Simulation summary

Calculations on In4GaP4Sb [Imm2] with PET-OMat-S+D3(BJ) (machine-learned potential) yield a lowest optical-branch frequency at the BZ center (negative for an imaginary mode) of 40.51 cm⁻¹.
With DFT (PBEsol), we obtain for Pb2Cd2SnSe5 [R-3m] a lowest optical-branch frequency at the BZ center (negative for an imaginary mode) of 34.70 cm⁻¹.
Calculations on CoNiInSb [P2_1] with MACE-MPA-0 (machine-learned potential) yield a lowest optical-branch frequency at the BZ center (negative for an imaginary mode) of 70.48 cm⁻¹.
Calculations on ThPo2Br2 [C2/m] with PET-MAD-S 1.6 (machine-learned potential) yield a lowest optical-branch frequency at the BZ center (negative for an imaginary mode) of 41.19 cm⁻¹.
Calculations on GdNiAl [P-62m] with DFT (PBEsol) yield a lowest optical-branch frequency at the BZ center (negative for an imaginary mode) of 93.42 cm⁻¹.
With PET-OMat-S+D3(BJ) (machine-learned potential), we obtain for WMoS2Te2 [Pm] a lowest optical-branch frequency at the BZ center (negative for an imaginary mode) of 108.5 cm⁻¹.
Calculations on CsCuF3 [I4/mcm] with PET-MAD-S 1.6 (machine-learned potential) yield a lowest optical-branch frequency at the BZ center (negative for an imaginary mode) of 74.64 cm⁻¹.
With SevenNet-0 (machine-learned potential), we obtain for LaNi2In [R-3m] a lowest optical-branch frequency at the BZ center (negative for an imaginary mode) of 67.67 cm⁻¹.
Calculations on TaMo2CN2 [P-6m2] with DFT (PBEsol) yield a lowest optical-branch frequency at the BZ center (negative for an imaginary mode) of 141.2 cm⁻¹.
With DFT (PBEsol), we obtain for La4AuBr5 [C2/m] a lowest optical-branch frequency at the BZ center (negative for an imaginary mode) of 32.69 cm⁻¹.
Calculations on Ca3IrAl3Si2 [P-62m] with DFT (PBEsol) yield a lowest optical-branch frequency at the BZ center (negative for an imaginary mode) of 114.4 cm⁻¹.
With DFT (PBEsol), we obtain for YAuSi [Pnma] a lowest optical-branch frequency at the BZ center (negative for an imaginary mode) of 49.18 cm⁻¹.